LAK on r2SCAN geometries gives an O atom (bonded to 1 In and 2 Ga; 3.45 Å from the defect) at an O vacancy (charge +2; the missing O was bonded to 2 Ga and 1 Zn; nearest metals Zn at 2.3 Å, Ga at 2.5 Å, Ga at 2.7 Å, In at 3.3 Å and Ga at 3.8 Å) in low-density amorphous structure of InGaZnO4 at 5.24 grams per cubic centimetre (remark: such values missed their lab check; a learned potential made the glass; includes a lasting rearrangement of the glass) a NQCC C_Q for ¹⁷O of 2.51 MHz.